Within DFT-r2SCAN, neutral interstitial aluminum in Al$_2$CaSe$_4$ (space group Cccm) (28 atoms per supercell, pure elements as reference) is found to have a formation energy of 2.89 eV. Sr$_3$NaSb$_2$H (space group Immm) was studied in DFT-PBEsol, where its lowest optical phonon at the zone centre (negative if imaginary) equals 39.39 cm⁻¹. A zirconium-for-lanthanum substitution (6-fold site) in Al$_2$La$_3$ (space group P4/mbm) (substitution level 1/18) was studied in rev-vdW-DF2, where its density of states within about 0.4 eV of the Fermi level equals 1.308 states/eV per atom. Within vdW-DF2, the (110) surface of Ga$_2$Co$_3$V (space group P4/mmm) (film thickness 11.4 Å) (remark: doubtful: it includes the strain energy of another functional's geometry) is found to have a surface energy of 1.04 J/m². Within DFT-HSE06, W substituting for Zr (12-fold site) in Zr3Cu4Si4 (space group C2/m) (1 in 9) is found to have a density of states within about 0.4 eV of the Fermi level of 0.317 states/eV per atom. The (010) surface of AlAg$_2$ (space group Cm) (film thickness 7.3 Å) was studied in DFT-HSE06 (remark: doubtful: it includes the strain energy of another functional's geometry), where its surface energy equals 0.97 J/m². Within r²SCAN+SOC, a sulfur-for-oxygen substitution (site 7 of 9) in Sc$_4$Y$_2$O$_9$ (space group Cm) (3.7% S-doped) is found to have a computed widest gap near the Fermi level of 3.242 eV and a computed gap between filled and empty levels of 3.242 eV. The (100) surface of Ni$_3$Pt$_2$Co$_2$ (space group C2/m) (film thickness 4.0 Å) was studied in PBEsol+DMFT, where its largest lasting moment of a d shell in the paramagnet equals 1.780 μB and its largest instantaneous moment of a d shell equals 1.945 μB. Within optB88-vdW, the (110) surface of Sn$_2$Pb$_3$SeTe$_4$ (space group I4/mmm) (film thickness 9.5 Å) is found to have a surface energy of 0.35 J/m². Within r²SCAN+rVV10, a neutral copper monovacancy in CuBaPS$_4$ (space group I$\bar{4}$) (28 atoms per supercell, pure elements as reference) is found to have a formation energy of 0.20 eV. A rhenium-for-aluminum substitution (4-fold site) in brownmillerite-type C2A (substitution level 1/8) was studied in DFT-PBEsol (remark: doubtful: two programs disagree under PBEsol), where its largest spin moment on one atom equals 0.848 μB. Within r²SCAN+D3(BJ), Sc$_2$YH$_3$I$_6$ (space group Cm) (remark: doubtful) is found to have a mean electron effective mass of 1.38 electron masses.